## gas-phase DEA reaction WOCl + e⁻ → WO⁻ + Cl
r2SCAN-D4//ωB97X-D3(BJ) results
remark: not checked against measurements
reaction threshold energy from thermochemistry at 0 K: 3.81 eV

## gas-phase dissociative ionization e⁻ + SnH2Ph → SnH2⁺ (as loosely held pieces) + Ph + 2 e⁻
r2SCAN-D4//ωB97X-D3(BJ) results
remark: not checked against measurements
reaction threshold energy from thermochemistry at 0 K: 9.93 eV

## gas-phase ion-pair formation e⁻ + IrMe3 → IrMe2⁺ + CH3⁻ + e⁻
r2SCAN-D4//ωB97X-D3(BJ) results
remark: not checked against measurements; includes a large, rough spin-orbit shift
reaction threshold energy from thermochemistry at 0 K: 10.57 eV

## the gas-phase ion-pair formation e⁻ + CH2=C=O → CO⁺ + CH2⁻ + e⁻, parent molecule: ketene
B2GP-PLYP-D3(BJ)//ωB97X-D3(BJ) results
remark: not checked against measurements
reaction threshold energy from thermochemistry at 0 K: 16.85 eV

## the gas-phase ion-pair formation e⁻ + IrO2F → IrOF⁺ + O⁻ + e⁻
ωB97M-V//ωB97X-D3(BJ) results
remark: not checked against measurements; unsure, as CCSD(T) disagrees
reaction threshold energy from thermochemistry at 0 K: 13.14 eV

## gas-phase ion-pair formation e⁻ + AuMe2(PMe3) → AuMe(PMe3)⁺ + CH3⁻ + e⁻
PBE0-D3(BJ)//ωB97X-D3(BJ) results
remark: not checked against measurements
reaction threshold energy from thermochemistry at 0 K: 7.95 eV

## dissociative electron attachment to gas-phase CrI2 yielding I⁻ and CrI
r2SCAN-D4//ωB97X-D3(BJ) results
remark: not checked against measurements
reaction threshold energy from thermochemistry at 0 K: -0.46 eV

## polar dissociation of an isolated OsO2F molecule to OsO2⁺ and F⁻ by electron impact
r2SCAN-D4//ωB97X-D3(BJ) results
remark: not checked against measurements
reaction threshold energy from thermochemistry at 0 K: 11.72 eV

## gas-phase DEA reaction SeBr4 + e⁻ → SeBr3⁻ + Br
ωB97M-V//ωB97X-D3(BJ) results
remark: not checked against measurements
reaction threshold energy from thermochemistry at 0 K: -2.85 eV

## gas-phase electron-impact dissociative ionization ZrCl2Br + e⁻ → Br⁺ + ZrCl2 + 2e⁻
CCSD(T)//ωB97X-D3(BJ) results
remark: not checked against measurements
reaction threshold energy from thermochemistry at 0 K: 16.28 eV

## gas-phase ion-pair formation e⁻ + Se(NH2)(NEtMe) → Se(NH2)⁻ + NEtMe⁺ (rearranged) + e⁻
r2SCAN-D4//ωB97X-D3(BJ) results
remark: not checked against measurements
reaction threshold energy from thermochemistry at 0 K: 5.79 eV

## gas-phase DEA reaction RhOF2 + e⁻ → RhF2⁻ + O
B2GP-PLYP-D3(BJ)//ωB97X-D3(BJ) results
remark: not checked against measurements
reaction threshold energy from thermochemistry at 0 K: 0.83 eV

## polar dissociation of an isolated SiF3(OSiH3) molecule to SiF2(OSiH3)⁺ and F⁻ by electron impact
B2GP-PLYP-D3(BJ)//ωB97X-D3(BJ) results
remark: not checked against measurements
reaction threshold energy from thermochemistry at 0 K: 11.46 eV

## electron-induced ionization and fragmentation of an isolated Si2H5(NiPr2) molecule into a rearranged NiPr2⁺ ion and a neutral Si2H5 fragment (2 outgoing electrons), parent molecule: (diisopropylamino)disilane
CCSD(T)//ωB97X-D3(BJ) results
remark: not checked against measurements
reaction threshold energy from thermochemistry at 0 K: 8.77 eV

## the gas-phase dissociative ionization e⁻ + GeF4(PMe3) → GeF4⁺ + PMe3 + 2 e⁻
PBE0-D3(BJ)//ωB97X-D3(BJ) results
remark: not checked against measurements
reaction threshold energy from thermochemistry at 0 K: 15.47 eV

## gas-phase ion-pair formation e⁻ + SiMeI → SiMe⁺ + I⁻ + e⁻
ωB97M-V//ωB97X-D3(BJ) results
remark: not checked against measurements
reaction threshold energy from thermochemistry at 0 K: 6.93 eV

## the gas-phase ion-pair formation e⁻ + SiH3(NMe2) → SiH2(NMe2)⁺ + H⁻ + e⁻
B2GP-PLYP-D3(BJ)//ωB97X-D3(BJ) results
remark: not checked against measurements
reaction threshold energy from thermochemistry at 0 K: 9.36 eV

## the gas-phase dissociative electron attachment e⁻ + SeMeBr → SeBr + CH3⁻
CCSD(T)//ωB97X-D3(BJ) results
remark: not checked against measurements
reaction threshold energy from thermochemistry at 0 K: 2.49 eV

## gas-phase DEA reaction C2F3Br + e⁻ → CF2CBr⁻ + F, parent molecule: bromotrifluoroethylene
ωB97M-V//ωB97X-D3(BJ) results
remark: not checked against measurements
reaction threshold energy from thermochemistry at 0 K: 2.47 eV

## electron-induced fragmentation of a free N(OH) molecule into a singly charged nitrogen cation, neutral OH and 2 outgoing electrons
ωB97M-V//ωB97X-D3(BJ) results
remark: not checked against measurements
reaction threshold energy from thermochemistry at 0 K: 17.67 eV

## the gas-phase dissociative ionization e⁻ + GeH3(OH) → GeH3 + OH⁺ + 2 e⁻
ωB97M-V//ωB97X-D3(BJ) results
remark: not checked against measurements
reaction threshold energy from thermochemistry at 0 K: 17.17 eV

## gas-phase dissociative ionization e⁻ + Se(OEt) → Se + OEt⁺ (rearranged) + 2 e⁻
PBE0-D3(BJ)//ωB97X-D3(BJ) results
remark: not checked against measurements
reaction threshold energy from thermochemistry at 0 K: 8.72 eV

## the gas-phase dissociative electron attachment e⁻ + AsOI → AsO + I⁻
B2GP-PLYP-D3(BJ)//ωB97X-D3(BJ) results
remark: not checked against measurements
reaction threshold energy from thermochemistry at 0 K: -0.75 eV

## gas-phase dissociative electron attachment e⁻ + AlHMeCl → AlMeCl⁻ + H
r2SCAN-D4//ωB97X-D3(BJ) results
remark: not checked against measurements
reaction threshold energy from thermochemistry at 0 K: 2.08 eV

## gas-phase electron-impact dissociative ionization SiHFBrI + e⁻ → I⁺ + SiHFBr + 2e⁻
CCSD(T)//ωB97X-D3(BJ) results
remark: not checked against measurements
reaction threshold energy from thermochemistry at 0 K: 13.44 eV

## gas-phase dissociative electron attachment e⁻ + ZnMe(OiPr) → ZnMe + OiPr⁻
r2SCAN-D4//ωB97X-D3(BJ) results
remark: not checked against measurements
reaction threshold energy from thermochemistry at 0 K: 1.98 eV

## the gas-phase ion-pair formation e⁻ + HfF4(PMe3) → HfF4⁻ + PMe3⁺ + e⁻
ωB97M-V//ωB97X-D3(BJ) results
remark: not checked against measurements
reaction threshold energy from thermochemistry at 0 K: 8.31 eV

## the gas-phase ion-pair formation e⁻ + CF3SF5 → SF5CF2⁺ + F⁻ + e⁻, parent molecule: trifluoromethylsulfur pentafluoride
r2SCAN-D4//ωB97X-D3(BJ) results
remark: not checked against measurements
reaction threshold energy from thermochemistry at 0 K: 11.00 eV

## gas-phase dissociative electron attachment e⁻ + OPh → Ph + O⁻, parent molecule: phenoxyl radical
r2SCAN-D4//ωB97X-D3(BJ) results
remark: not checked against measurements
reaction threshold energy from thermochemistry at 0 K: 3.98 eV

## gas-phase DEA reaction GeOF + e⁻ → GeF⁻ + O
CCSD(T)//ωB97X-D3(BJ) results
remark: not checked against measurements
reaction threshold energy from thermochemistry at 0 K: 3.06 eV

## gas-phase DI channel e⁻ + BBr3 → 2e⁻ + BBr2⁺ + Br
B2GP-PLYP-D3(BJ)//ωB97X-D3(BJ) results
remark: not checked against measurements
reaction threshold energy from thermochemistry at 0 K: 11.26 eV

## non-resonant production of the fragment ion pair Cu⁺ + OAc⁻ by electron impact on gaseous Cu(OAc)
B2GP-PLYP-D3(BJ)//ωB97X-D3(BJ) results
remark: not checked against measurements
reaction threshold energy from thermochemistry at 0 K: 8.08 eV